DFT results

Zr2TiPd3 in Cmmm, no. 65 | DFT-r2SCAN | average QTAIM atomic volume of Zr 15.3 Å³ | average QTAIM atomic volume of Ti 9.9 Å³ | average QTAIM atomic volume of Pd 21.9 Å³
Mg6GaSi in Amm2, no. 38 | DFT-r2SCAN | average QTAIM atomic volume of Mg 12.2 Å³ | average QTAIM atomic volume of Ga 44.1 Å³ | average QTAIM atomic volume of Si 44.7 Å³
ScRu2Sn in P4/mmm, no. 123 | DFT-r2SCAN | average QTAIM atomic volume of Sc 9.6 Å³ | average QTAIM atomic volume of Ru 19.2 Å³ | average QTAIM atomic volume of Sn 16.6 Å³
YbI2 in P-3m1 | r2SCAN+rVV10 | average QTAIM atomic volume of Yb 17.8 Å³ | average QTAIM atomic volume of I 49.4 Å³
CeCoGa5 in P4/mmm, no. 123 | DFT-r2SCAN | average QTAIM atomic volume of Ce 19.4 Å³ | average QTAIM atomic volume of Co 14.3 Å³ | average QTAIM atomic volume of Ga 18.0 Å³
Na3Cr3VSe8 in R-3m | DFT-r2SCAN | average QTAIM atomic volume of Na 9.6 Å³ | average QTAIM atomic volume of Cr 10.7 Å³ | average QTAIM atomic volume of V 10.2 Å³ | average QTAIM atomic volume of Se 31.8 Å³
La2Ru2Ga2B in C2/m | DFT-r2SCAN | average QTAIM atomic volume of La 22.5 Å³ | average QTAIM atomic volume of Ru 21.7 Å³ | average QTAIM atomic volume of Ga 19.4 Å³ | average QTAIM atomic volume of B 12.3 Å³
MnSbF2 in R-3m, no. 166 | r2SCAN+U+rVV10 | average QTAIM atomic volume of Mn 10.3 Å³ | average QTAIM atomic volume of Sb 38.1 Å³ | average QTAIM atomic volume of F 15.6 Å³